Computed values

crystal, case, functional, shortest distance from the molecule's Al to the surface's Ru [Å], shortest distance from the molecule's O to the surface's Ru [Å], shortest distance from the molecule's C to the surface's Ru [Å], elongation of the molecule's most stretched Al-O bond on adsorption [%], net Bader charge of the adsorbed molecule [e]
pristine Ru(0001), "isopropoxodimethylaluminium adsorbed, 1.01 nm² cell", r2SCAN+rVV10, 2.53, 2.18, 2.53, 4, 0.25